DFT results

Q: What does rev-vdW-DF2//r2SCAN+rVV10 give for the reaction Hf(NMe2)4 → C8H23HfN4* + H* (by C-H scission; Hf(NMe2)4 = tetrakis(dimethylamido)hafnium) at a full inhibitor layer of 1,3-diisopropylimidazol-2-ylidene (bound by IiPr → C9H15N2* + ½ H2; 1.9 per nm²), less one molecule per cell, on Ru(0001) (clean surface) (1.57 nm² supercell) (remark: not checked against measurements; the top may be a constrained point on the way into the layer)?
A: The energy of the transition state with respect to the separated reactants is -0.55 eV and the change in transition-state energy on inhibition, inhibited minus uninhibited, most favourable site on each surface is 2.28 eV.

Q: What does optB88-vdW//r2SCAN+rVV10 give for the reaction O-H* + HfCl4 → O-HfCl3* + HCl at a full inhibitor layer of phenylphosphonic acid (bound by PhPO3H2 + OH* → PC6H5O3* + H* + H2O; 3.3 per nm²), less one molecule per cell, on amorphous HfO2 with 6.7 OH per nm² (1.19 nm² cell) (remark: not checked against measurements; from a constrained structure, not a true saddle; one patch of a glass that a learned potential made; the true top may be higher)?
A: The energy of the transition state with respect to the separated reactants is -0.52 eV, the E_TS − E_IS, with the adsorbed state as initial state (IS) is 1.13 eV and the change in transition-state energy on inhibition, inhibited minus uninhibited, most favourable site on each surface is 0.97 eV.

Task: estimate the HSE06-D3(BJ)//r2SCAN+rVV10 result for the reaction AlH3(NMe3) → AlH3* + NMe3 (AlH3(NMe3) = trihydrido(trimethylamine)aluminium) at a full inhibitor layer of (dimethylamino)trimethylsilane (bound by SiMe3(NMe2) + H* → SiC3H9* + C2H7N; 2.8 per nm²) on amorphous SiO2 with 4.1 OH per nm² (1.45 nm² cell) (remark: not checked against measurements; from a constrained structure, not a true saddle; one patch of a glass that a learned potential made; the products lie above the transition state; the slab has a lower form).
Answer: energy of the transition state with respect to the separated reactants 0.09 eV and change in transition-state energy on inhibition, inhibited minus uninhibited, most favourable site on each surface 0.47 eV

Q: What does r2SCAN+rVV10 give for the reaction MoCl5 → MoCl4* + Cl* at a full inhibitor layer of ethanethiol (bound by EtSH → C2H5S* + ½ H2; 5.0 per nm²), less one molecule per cell, on bare TiN(100) slab (1.78 nm² supercell) (remark: not checked against measurements; from a constrained structure, not a true saddle)?
A: The energy of the transition state with respect to the separated reactants is -3.00 eV, the E_TS − E_IS, with the adsorbed state as initial state (IS) is 0.71 eV and the change in transition-state energy on inhibition, inhibited minus uninhibited, most favourable site on each surface is 2.63 eV.

Task: estimate the optB88-vdW//r2SCAN+rVV10 result for the reaction Hf(NMe2)4 → Hf(NMe2)3* + NMe2* (Hf(NMe2)4 = tetrakis(dimethylamido)hafnium) at a full inhibitor layer of pentanenitrile (bound by BuCN → C5H8N* + ½ H2; 2.7 per nm²) on bare W(110) (1.48 nm² cell) (remark: not checked against measurements).
Answer: energy of the transition state with respect to the separated reactants 0.92 eV, E_TS − E_IS, with the adsorbed state as initial state (IS) 2.00 eV, change in transition-state energy on inhibition, inhibited minus uninhibited, most favourable site on each surface 3.88 eV and E(adsorbed products) − E(separated reactants) 0.34 eV

Q: What does rev-vdW-DF2//r2SCAN+rVV10 give for the reaction [C4H9S]* + RuCpEt(CO)2 → Et* + [C4H9S]Ru(C5H5)(CO)2 (RuCpEt(CO)2 = dicarbonyl(cyclopentadienyl)(ethyl)ruthenium) at a full inhibitor layer of butanethiol (bound by BuSH → C4H9S* + ½ H2; 6.1 per nm²) on bare Cu(111) (1.48 nm² cell) (remark: not checked against measurements; a surface atom is drawn up, over an unknown barrier; an inhibitor lifts off the surface, over an unknown barrier; from a constrained structure, not a true saddle)?
A: The energy of the transition state with respect to the separated reactants is 4.63 eV and the E_TS − E_IS, with the adsorbed state as initial state (IS) is 4.98 eV.